Formula; Symmetry; System; Functional; Remark; Result
bare Cu(111) slab; -; "N atom (bonded to 2 C and Ge; N-C 1.47 to 1.48 Å, N-Ge 1.89 Å) of intact adsorbed Ge(NMe2)4, coverage 1.14 × 10¹⁴ cm⁻²"; r2SCAN on r2SCAN+rVV10 geometries; the hole is probably overscreened in this small cell; "Bader charge of N (with the core hole, counting its charge) -1.17 e; adsorbate's gain of Bader electrons with the core hole (which overstates the charge transfer) 0.44"
luzonite Ga₀.₇₅Al₀.₂₅As; P-43m; Pd_Ga, atomically ordered alloy; r2SCAN; -; Bader charge of the Pd atom (defect charge +1) -0.05 e
intermediate in H₃O⁺-mediated acid hydrolysis of the Si-O bond of Si(OH)F₂-OSiH₃, a SiO₂ cluster model, in aqueous solution; -; "no further explicit waters, etchant at 1 mol/L, associative path; at this point: adduct"; ωB97M-V/SMD//B3LYP-D4; -; "Si-O Wiberg bond order (bond to the leaving group) 0.44; intrinsic atomic orbital charge on the central Si 2.04 e; intrinsic atomic orbital charge on the leaving O -0.80 e"
beta-gallium(III) oxide; -; Hᵢ-Fe_Ga associate, Ga sublattice position coordinated by 6 O atoms, mean separation 2.00 Å, total spin magnetization 5 μB (charge state +1), 4 μB (charge state 0), metastable state of the +1 defect; HISS; "the host also self-traps holes; such values missed their lab check"; emission width at 0 K (hole capture at charge 0) 0.56 eV
diamond (carbon); -; v_C-Mg_C associate, charge +1, spin 3/2, about C2h symmetry, nucleus: C with 3 C at 1.49 to 1.51 Å and 1 Mg at 2.10 Å, with the most spin, mean of 2 alike; r2SCAN on HSE06 geometries; "a state with opposed spins is lower; the ground state is unsure"; net spin on the atom (in its Voronoi cell) 0.496 electrons
gaseous C(OH); -; name: hydroxocarbon; binary-encounter-Bethe (BEB) theory on Hartree-Fock orbitals with an ωB97M-V threshold; this method missed its lab check; peak total electron-impact ionization cross section 3.61 Å²
AuAl₂ (purple gold); Fm-3m; Br diffusing interstitially; r2SCAN; "not checked against measurements; the lowest interstitial has a host atom off its site, which may take a high barrier to reach; in the undisturbed crystal it would dissolve less, bind to vacancies much more strongly and perhaps move faster; the barrier differs much at the rougher settings that chose the path; reaching this path from the most stable site may cost more"; "migration barrier for diffusion in three dimensions (without zero-point energy) 0.77 eV; migration barrier for diffusion in three dimensions (with zero-point energy) 0.77 eV"
amorphous In-Zn oxide (In:Zn = 2:1); -; "O atom (neighbours Zn at 2.04 Å (which has 4 O), In at 2.17 Å (5 O), In at 2.18 Å (5 O), In at 2.50 Å (5 O); 2.21 Å from the defect) at an O vacancy (charge +2; the missing O was bonded to 3 In and 1 Zn; nearest metals Zn at 2.1 Å, In at 2.4 Å, In at 2.5 Å, In at 3.0 Å and Zn at 3.7 Å), 1 eV broadening, energy scale calibrated to ZnO's measured peak"; r2SCAN with half a core hole; "such values missed their lab check; a learned potential made the glass; includes a lasting rearrangement of the glass"; "onset of the O K-edge absorption (where the cross-section reaches 0.25 Mb) 530.79 eV; centroid of the O K-edge absorption (over 528 to 548 eV) 537.96 eV; peak energy of the O K-edge absorption (1st of 3 peaks) 532.5 eV; peak energy of the O K-edge absorption (2nd of 3 peaks) 535.0 eV; peak energy of the O K-edge absorption (3rd of 3 peaks) 538.1 eV"
monoclinic hafnia; -; v_O-Nb_Hf associate, charge +2, spin 1/2, on the O site with 3 Hf at a mean 2.08 Å, about C1 symmetry, nucleus: O with 1 Nb at 2.02 Å and 3 Hf at 2.17 to 2.30 Å, 2.02 Å from the atom with the most spin; r2SCAN on HSE06 geometries; -; "quadrupole coupling eQVzz/h of ¹⁷O 1.48 MHz; net spin on the atom (in its Voronoi cell) 0.023 electrons"
H(ads) on Rh(211) precovered with C5H5 at 1.7 groups/nm²; -; lateral cell area: 1.78 nm²; r2SCAN+rVV10//rev-vdW-DF2; "the same calculation in rev-vdW-DF2 missed its lab check on clean surfaces; the search may have missed a lower arrangement of the layer; the slab's lower magnetic state isn't used; the clean surface's cell may differ in width"; change in adsorption energy from the clean surface (positive if weaker) -0.04 eV
ALD surface step H₂O* + Cl* → HCl* + OH* on Mo(110) with 5.3 nm⁻² of preadsorbed Cl; -; lateral cell area: 1.12 nm²; RPBE//rev-vdW-DF2; "an adsorbed state may be short-lived; the saddle has no imaginary mode on a rigid slab; the layer rearranges into a higher form than its reference, and a lower one may exist"; reverse activation barrier from the separately adsorbed products 0.11 eV
zincblende aluminium phosphide; F-43m; Cr_Al, defect charge +1, spin moment 2 μB, concentration 1·10²⁰ cm⁻³, neglecting scattering by free electrons and holes; PBEsol (partly with r2SCAN force constants) + T-matrix and Boltzmann transport; "the same calculation in r2SCAN missed its lab check on dopants that give free carriers; the defect's scattering is probably a little low; leaves out scattering by the defect's spin or reorientation"; "mean phonon-defect scattering rate (1 THz) 0.12 ns⁻¹; mean phonon-defect scattering rate (1.5 THz) 0.69 ns⁻¹; mean phonon-defect scattering rate (2 THz) 2.6 ns⁻¹; mean phonon-defect scattering rate (3 THz) 36 ns⁻¹; mean phonon-defect scattering rate (4 THz) 63 ns⁻¹; mean phonon-defect scattering rate (6 THz) 56 ns⁻¹"
2H-aluminum nitride; -; Mo_Al, charge -1, spin 2, about C1 symmetry, nucleus: Al with 4 N at 1.82 to 1.91 Å, 3.21 Å from the atom with the most spin; DD-PBE0 on HSE06 geometries; -; "quadrupole coupling eQVzz/h of ²⁷Al -5.06 MHz; net spin on the atom (in its Voronoi cell) 0.034 electrons"
bare (1-102) surface of α-Al₂O₃; -; etch step CHF3(g) → CHF2 (on 1 Al and 1 O) + F (on 1 Al) (CHF3 breaking its C-F bond), 1.22 nm² slab model; r2SCAN+rVV10; -; "highest occupied level of the slab (before the step, relative to vacuum) -6.57 eV; lowest unoccupied level of the slab (before the step, relative to vacuum) -1.81 eV; change in the cell's outward dipole (at the transition state, from the surface before the step) 0.17 e Å"
initially clean Si(100)-p(2×2) with buckled dimers after adsorption of 10.2 S atoms per nm²; -; removal of one surface atom as SiS(g), A = 1.18 nm² per surface cell; r2SCAN+rVV10; "not checked against measurements; a rebuilt layer, which a real surface needn't reach; an upper bound"; removal energy (at the easiest site found, with any ligands taken from the surface) 3.87 eV
adsorbate-free Ta(110) surface; -; ordered monolayer of the carboxylic acid C12H25NO2 (R-COOH → RCOO* + ½ H2, R = 11-aminoundecyl), 3.72 molecules/nm², 2 per cell; r2SCAN+rVV10 on rev-vdW-DF2 geometries; not checked against measurements; work function of the uncoated surface 5.01 eV
beta-Si3N4; P63/m; vanadium (V, which isn't a vacancy) on Si's site, charge 0, spin 1/2, about Cs symmetry, nucleus: V with 4 N at 1.84 to 1.87 Å, part of the defect and with the most spin; PBEsol on HSE06 geometries; not checked against measurements; quadrupole coupling eQVzz/h of ⁵¹V 5.14 MHz
Ga dangling bond with three N back-bonds plus an added O atom near the interface between SiO₂ and the polar faces of GaN; -; in the GaN, 0.7 Å away from interface 1 with SiO₂, gallium face (0001); HSE06; "one site in one model; the passivant also bonds to other atoms"; "net spin moment (charge state +1) 0.00 μB; length of the O atom's shortest bond, to O (charge state +1) 1.454 Å; intrinsic atomic orbital (IAO) charge of the O atom (charge state +1) -0.38 e"
gas-phase ion-pair formation e⁻ + NiCl2(tmeda) → NiCl(tmeda)⁺ + Cl⁻ + e⁻; -; tmeda: tetramethylethylenediamine; B2GP-PLYP-D3(BJ)//ωB97X-D3(BJ); not checked against measurements; thermochemical threshold energy at 0 K 6.16 eV
threefold-coordinated Si with two O and one Si neighbours and an unpaired dangling bond, near the SiO₂/Si(110) interface; -; 1.4 Å into the amorphous SiO2 from interface 1, total charge 0, reaction: Si• + NH3 → Si-NH2 + H; r2SCAN+rVV10 + transition-state theory with a kT/h prefactor; "one path at one site in one model; the bonds that change differ from those named; the released atom ends up bonded, not free; only one step of a longer route, starting from an intermediate; not checked against measurements"; "log10 of the zero-point-corrected reverse rate per second (at 125 °C) 6.5; log10 of the zero-point-corrected reverse rate per second (at 400 °C) 9.3"
zircon-type ZrSiO₄; -; v_Si, net magnetization 0 μB (q = -2), 1 μB (q = -3), metastable geometry for q = -2; DD-r2SCAN + one-dimensional multiphonon theory with HSE06 coupling; "one charge is never the lowest (negative U); a lower electronic state was found; one vibration describes it poorly; near or past the s-wave limit, so it only shows fast capture; such values missed their lab check badly, and real capture can be far faster"; direct multiphonon capture cross-section at 300 K (hole capture at charge -3) 2.6e-12 cm²
α-cristobalite SiO2(101) with 4.9 single silanols per nm²; -; band of the O-H stretch of weakly hydrogen-bonded OH bonded to Si (one mode per cell) at the reacting site before the step Ge-O-H* + Hf(NMe2)4 → Ge-O-Hf(NMe2)3* + HNMe2 (earlier: GeCl4 binds at O-H and loses Cl as HCl, then H2O replaces the grafted group's Cl with OH, releasing HCl (three times)), 1.6 nm² cell; PBEsol; such values missed their lab check in r2SCAN+rVV10; harmonic wavenumber 3628 cm-1
SiHCl₃* dissociation into SiCl₃* and H* on Si-terminated Mo₃Si(110) with 7.4 preadsorbed Br atoms per nm²; -; lateral cell area: 1.35 nm²; rev-vdW-DF2; "this method missed its lab check on clean surfaces' barriers; the layer rearranges into a higher form than its reference, and a lower one may exist; DFT didn't follow the whole path"; "activation barrier from the adsorbed reactant 1.31 eV; energy of the transition state relative to the gas-phase reactant 1.00 eV"
α-quartz GeO2; P3121; Sc on Ge's site; r2SCAN with HSE06 band edges + a polaron self-interaction correction; "such peaks were too low in GaN; this method missed its lab check on levels"; emission peak if radiative (electron capture at charge 0) 1.70 eV
first intermediate in the aqueous cleavage of the Ti-N bond of Ti(OH)3-NHTi(OH)3 (a cluster model of the oxidised surface of a nitride of Ti) by H2O2 (keeping its O-O bond); -; "3 further explicit waters, etchant at 1 mol/L, a path on which the metal first binds the new group; at this point: with the bond whole and a new group other than water on the metal"; ωB97M-V/SMD//B3LYP-D4; -; Ti-N Wiberg bond order (bond to the leaving group) 0.61
amorphous In-Ga-Zn oxide (In:Ga:Zn = 5:1:6); -; "O atom (bonded to 3 In and 1 Zn; 3.38 Å from the defect) at an O vacancy with one H 2.6 Å away (charge -1; as H on metal; the missing O was bonded to 2 In and 2 Zn; the metals nearest to the vacant site are In at 1.6 Å, In at 1.9 Å, Zn at 2.6 Å, Zn at 2.7 Å and Zn at 2.9 Å)"; r2SCAN; "not checked against measurements; a learned potential made the glass; it may ionize in a larger cell; metals trap two of the electrons, and in HSE06 such forms are almost never as stable as charge +1; without the cell's charged background, about 0.2 eV higher per unit of positive charge; with the core hole its sign may differ"; "initial-state O 1s binding-energy shift (relative to its element's mean in the defect-free film) -0.26 eV; initial-state O 1s binding-energy shift (relative to the same atom without the defect) -0.22 eV"
perovskite compound KNbO₃; -; (110) epilayer with 0% biaxial strain, sp. gr. R3m; r2SCAN+rVV10; "not checked against measurements; one mode may be slightly unstable"; "mean bond length of K 2.828 Å; shortest bond of K 2.754 Å; effective coordination number of K 11.8; largest displacement of K from its ideal site 0.10 Å; mean bond length of Nb 1.969 Å; shortest bond of Nb 1.897 Å"
SiO₂/4H-SiC stack with (0001) and (000-1) interfaces; -; "C atom (bonded to 4 Si at 1.86 to 1.90 Å; 3.2 Å from the defect's centre; 0.7 Å into the 4H-SiC from the interface at the C face (000-1) of 4H-SiC) at Si on C's site (charge 0; 0.4 Å into the 4H-SiC from the interface at the C face (000-1) of 4H-SiC) in a stack"; PBEsol ΔSCF on HSE06 geometries; "atoms' shifts narrowly missed their lab check; one small model of the interface"; "core-level C 1s binding-energy shift (relative to the same atom without the defect) -0.02 eV; initial-state part of the C 1s shift (relative to the same atom without the defect) 0.06 eV; final-state (screening) part of the C 1s shift (relative to the same atom without the defect) -0.08 eV"
H-terminated InN(0001) apart from the reaction site; -; reaction GaCH3(g) + NH2* → NH(GaH(CH3))* (insertion in a surface bond) at a surface In atom, 75% H coverage of the top-layer atoms, H bonded to a neighbouring In, lateral cell area 1.30 nm²; RPBE//r2SCAN+rVV10; "not checked against measurements; its electronic state is in doubt; the path was followed in a higher electronic state; the surface has already gained unpaired spins; the surface rearranged as it relaxed"; activation barrier (from the adsorbed state) 1.51 eV
NH₂ on the hfac-covered Ir(211) surface (1.6 hfac nm⁻²); -; 1.82 nm² cell, hfac: hexafluoroacetylacetonate; rev-vdW-DF2; -; "shortest bond from adsorbate N to surface Ir 2.08 Å; N-H bond length within the adsorbate 1.02 Å"
the fourth transition state in the aqueous cleavage of the Si-Ge bond of SiH2(GeH3)-GeH3 (a cluster model of SiGe) by HF2⁻; -; "6 further explicit waters, etchant at 1 mol/L, associative path; at this point: H transfer"; B3LYP-D4/C-PCM; -; "Si-Ge distance (bond to the leaving group) 6.728 Å; magnitude of the imaginary frequency 882 cm-1"
silicon–hydrogen bond cleavage by the HF₂⁻ ion in water for silicon modeled as a SiH(SiH₃)₂-H cluster; -; 1 explicit waters beyond the reactants, c(etchant) = 1 mol/L, associative; r2SCAN-D4/SMD//B3LYP-D4; "this method missed its lab check; no saddle was found, so a constrained structure stands in for it; with so few waters the separated reactants lie too high, so the etchant seems too reactive"; Gibbs energy of the second transition state relative to the separated reactants (Si-H breaks and H transfer, 25 °C) 73.2 kJ/mol